Compound; Space group; System; Method; Remark; Result
Sr3La4O9; R3; -; DFT (PBEsol); -; volume 18.2 Å³ per atom
Mg-Fe-Cu-In compound Mg2FeCu7In2; No. 6; well-separated dopants; N12; -; "density of states within about 0.4 eV of the Fermi level 0.568 states/eV per atom; spin polarisation near the Fermi level -25.75 %; net spin moment of the cell 4.34 μB; largest spin moment on one atom 2.238 μB"
La-Ru-Ni-Ga compound LaRuNiGa2; No. 129; -; MS-PBEl; doubtful: it includes the strain energy of another functional's geometry; formation energy -0.51 eV per atom
KSe; P-62m; Rb substituting for K (site 1 of 2), 1 in 18; DFT (PBEsol); -; "computed widest gap near the Fermi level 0.584 eV; computed gap between filled and empty levels 0.584 eV"